First-principles data

CsKCa2Sb2 (P4mm), in the CsKCa2Bi2 lattice by PBEsol => onset energy of strong light absorption (abs. coeff. 10/μm) 1.952 eV, optical reflectance for 589 nm light 34.65 %, index of refraction at 589 nm 3.714, optical extinction coefficient at a wavelength of 589 nm 0.714, index of refraction at 193 nm 0.933, optical extinction coefficient at a wavelength of 193 nm 1.037
La2Ti2O5Se2 (I4/mmm), in the La2Hf2O5Se2 lattice by HSE06 => onset energy of strong light absorption (abs. coeff. 10/μm) 3.132 eV, optical reflectance for 589 nm light 21.89 %, index of refraction at 589 nm 2.755, optical extinction coefficient at a wavelength of 589 nm 0.096, index of refraction at 193 nm 2.067, optical extinction coefficient at a wavelength of 193 nm 1.099
Al2SSeTe (P1), ordered P1 structure with 52% unlike-atom pairs by r2SCAN => onset energy of strong light absorption (abs. coeff. 10/μm) 3.541 eV, optical reflectance for 589 nm light 20.24 %, index of refraction at 589 nm 2.636, optical extinction coefficient at a wavelength of 589 nm 0.000, index of refraction at 193 nm 2.124, optical extinction coefficient at a wavelength of 193 nm 2.057
Ca2AlTaO6 (Fm-3m), in the Sr2AlTaO6 lattice by DD-r²SCANH => onset energy of strong light absorption (abs. coeff. 10/μm) 6.790 eV, optical reflectance for 589 nm light 9.990 %, index of refraction at 589 nm 1.924, optical extinction coefficient at a wavelength of 589 nm 0.000, index of refraction at 193 nm 2.524, optical extinction coefficient at a wavelength of 193 nm 0.036
orthorhombic Cu2ZnSiSe4, at 1 gigapascals by PBEsol => onset energy of strong light absorption (abs. coeff. 10/μm) 2.243 eV, optical reflectance for 589 nm light 31.90 %, index of refraction at 589 nm 3.558, optical extinction coefficient at a wavelength of 589 nm 0.352, index of refraction at 193 nm 1.993, optical extinction coefficient at a wavelength of 193 nm 2.174
Cs6BiSbS6 (R3m) by HSE06 => onset energy of strong light absorption (abs. coeff. 10/μm) 3.657 eV, optical reflectance for 589 nm light 12.91 %, index of refraction at 589 nm 2.122, optical extinction coefficient at a wavelength of 589 nm 0.000, index of refraction at 193 nm 2.246, optical extinction coefficient at a wavelength of 193 nm 1.051
Sc4P2SbAsO16 (Immm) by HSE06 => onset energy of strong light absorption (abs. coeff. 10/μm) 6.153 eV, optical reflectance for 589 nm light 10.80 %, index of refraction at 589 nm 1.979, optical extinction coefficient at a wavelength of 589 nm 0.000, index of refraction at 193 nm 2.567, optical extinction coefficient at a wavelength of 193 nm 0.268
Cu2AlBS4 (Aem2) by revTPSS => onset energy of strong light absorption (abs. coeff. 10/μm) 2.507 eV, optical reflectance for 589 nm light 28.35 %, index of refraction at 589 nm 3.273, optical extinction coefficient at a wavelength of 589 nm 0.114, index of refraction at 193 nm 2.815, optical extinction coefficient at a wavelength of 193 nm 1.785